DFT results

## TaNbV2N4 (P-6m2), C substituting for N (next to 3 Ta and 3 V), 1 in 16
PBEsol results
density of states within about 0.4 eV of the Fermi level: 0.353 states/eV per atom

## orthorhombic MoW2 (Cmmm, #65)
PBEsol results
density of states within about 0.4 eV of the Fermi level: 0.522 states/eV per atom

## tetragonal HfScSb (P4/nmm, #129)
AM05 results
density of states within about 0.4 eV of the Fermi level: 0.807 states/eV per atom

## tetragonal GaV4Si (P4/mmm, #123)
PBEsol results
density of states within about 0.4 eV of the Fermi level: 0.796 states/eV per atom

## orthorhombic ZnPd3La2Ge4 (C222, #21), Sn_Ge (site 2 of 3), substitution level 1/12
HSEsol results
density of states within about 0.4 eV of the Fermi level: 0.329 states/eV per atom

## orthorhombic AlY2 (Pnma, #62)
PBEsol results
density of states within about 0.4 eV of the Fermi level: 0.939 states/eV per atom

## monoclinic W2Nb4C5 (C2, #5), vanadium substituting for W, 25% V doping
r²SCAN results
density of states within about 0.4 eV of the Fermi level: 0.390 states/eV per atom

## C15 TiCo2 (Fd-3m), Ge substituting for Ti, 25% Ge
LDA results
density of states within about 0.4 eV of the Fermi level: 1.329 states/eV per atom

## orthorhombic Ag5Au6Ge (Immm, #71)
r²SCAN results
density of states within about 0.4 eV of the Fermi level: 0.292 states/eV per atom

## tetragonal ZnAg5Mg (P4/mmm, #123)
r²SCAN results
density of states within about 0.4 eV of the Fermi level: 0.297 states/eV per atom

## monoclinic SnPd6Mg5 (P2/m, #10), Zn_Pd (next to 7 Mg, 6 Pd and 1 Sn), substitution level 1/12
r²SCAN+D3(BJ)+SOC results
density of states within about 0.4 eV of the Fermi level: 0.340 states/eV per atom

## cubic PtFe4Mo (F-43m, #216)
PBEsol results
remark: doubtful
density of states within about 0.4 eV of the Fermi level: 0.781 states/eV per atom
spin polarisation near the Fermi level: -2.88 %
largest spin moment on one atom: 1.695 μB